| formula | case | theory | remark | log10 of the equilibrium site occupancy (fraction of sites) by the intact molecule at 250 °C, neglecting reactions |
|---|---|---|---|---|
| bare TiN(100) | Mo(CO)6 adsorbed on a full inhibitor layer of N,N-dimethylaniline (bound by PhNMe2 → C8H10N* + ½ H2; 2.2 per nm²), 1.78 nm² cell, gas at 10 Pa | transition-state theory on r²SCAN+rVV10 | not checked against measurements; with estimated vibrations | -8.4 |
| Cl-terminated monoclinic HfO2(-111) (2.3 terminal and 6.9 bridging Cl nm⁻²) | tetrakis(ethylmethylamido)hafnium adsorbed, in-plane cell area 1.31 nm², pressure of the gas 10 Pa | transition-state theory on HSE06-D3(BJ)//r²SCAN+rVV10 | not checked against measurements; includes the strain of a crowded layer | -6.4 |
| bare W(110) | dimethylbis(methylcyclopentadienyl)hafnium adsorbed on a full inhibitor layer of butanethiol (bound by BuSH → C4H9S* + ½ H2; 6.1 per nm²), 1.48 nm² cell, gas at 10 Pa | transition-state theory on r²SCAN+rVV10 | not checked against measurements; with estimated vibrations | -10.4 |
| clean (111) facet of Cu | dicarbonyl(cyclopentadienyl)cobalt adsorbed on a full inhibitor layer of acetylacetone (enol) (bound by Hacac → C5H7O2* + ½ H2; 2.7 per nm²), in-plane cell area 1.48 nm², pressure of the gas 10 Pa | transition-state theory on r²SCAN+rVV10 | not checked against measurements; the inhibitors move aside, over an unknown barrier; with estimated vibrations | -6.3 |
| a-SiO2 (4.1 OH/nm²) | H2O adsorbed on a full inhibitor layer of butyltrihydroxysilane (bound by Si(nBu)(OH)3 + H* → SiC4H11O2* + H2O; 2.8 per nm²), in-plane cell area 1.45 nm², pressure of the gas 10 Pa | transition-state theory on optB88-vdW//r²SCAN+rVV10 | r2SCAN+rVV10 missed its lab check on layers' densities and losses; one patch of a glass that a learned potential made; the slab has a lower form | -3.8 |
| clean (0001) facet of Ru | HfCl4 adsorbed on a full inhibitor layer of 1,2-ethanedithiol (bound by ethanedithiol → C2H5S2* + ½ H2; 3.2 per nm²), less one molecule per cell,, in-plane cell area 1.57 nm², pressure of the gas 10 Pa | transition-state theory on optB88-vdW//r²SCAN+rVV10 | not checked against measurements; with estimated vibrations | 0.0 |